Boltzmann equation in PET-MAD, on a structure that the potential relaxed and DFT didn't gives BiSrCs (space group P4/nmm, #129) (temperature: 300) a share of the lattice thermal conductivity that is tunnelling between modes at 300 K by the Boltzmann equation in a learned potential of 3 %, a share of the heat-carrying phonons' scattering that is by four-phonon collisions at 300 K by the Boltzmann equation in a learned potential of 11 % and a free path beyond which half of the heat is carried at 300 K by the Boltzmann equation in a learned potential of 11.3 nm.
DFT-r2SCAN predicts that ordered Ba0.5Sr0.5Tl3 (space group P4/mmm, #123) has a width of the hyperbolic range of photon energy of 0.00 eV, a chroma C* of 7, a lightness L* of 92, a redness a* of 0.00, a yellowness b* of 7 and a least plasma energy over polarisations of 6.14 eV.
r2SCAN+rVV10, from the optical spectrum predicts that Li2SbTe9 (space group P-3m1) has a plasma energy of the free electrons of 5.40 eV.
DFT-r2SCAN gives ZrHfO2Se2 (space group R3m, #160) a calculated band gap of 1.66 eV.
DFT-r2SCAN predicts that Na2KSb (space group Fm-3m, #225) has a density-of-states mass of the electrons of 0.137 mₑ, an electron mass in the lightest direction of 0.144 mₑ, an electron mass in the heaviest direction of 0.144 mₑ, an electrons' distance to the next band at their edge of 1.78 eV, a density-of-states mass of the holes of 1.755 mₑ and a hole mass in the lightest direction of 0.928 mₑ.
DFT-PBEsol predicts that ZnCu3Ca2Si4 (space group P-4m2, #115) has a formation energy of -0.44 eV per atom.
r2SCAN+D4 with spin-orbit coupling predicts that AsIO2F4 (space group C2, #5) (element: I) has a field gradient Vzz at I of -189.78 10²¹ V/m², an asymmetry η of the gradient at I of 0.24, a quadrupole coupling of ¹²⁷I of 3157.2 MHz and a frequency of ¹²⁷I's highest NQR line of 936.9 MHz.
DFT-PBEsol predicts that Bi2Sc3RbTe2 (space group R-3m, #166) has a net magnetic moment of 0.00 μB per atom.
DFT-r2SCAN predicts that CuVP (space group Pnma, #62) has a density of 6.31 g/cm³, an energy above competing phases of 140 meV/atom, a cohesive energy of 4.46 eV/atom and a states at Fermi level of 0.29 per eV per atom.
DFT-r2SCAN predicts that AgCO2 (space group P21/c) has an electronic permittivity of 3.98.
DFT-r2SCAN gives Ti3Se2S4 (space group C2/m, #12) a volume of 21.4 Å³ per atom.
DFT-r2SCAN gives Li6KI7 (space group Cmc21, #36) an electronic permittivity of 2.94.